Pb3CdTe4 [C2/m] by r2SCAN meta-GGA -> mean distance from Te to its 6 nearest neighbours 3.215 Å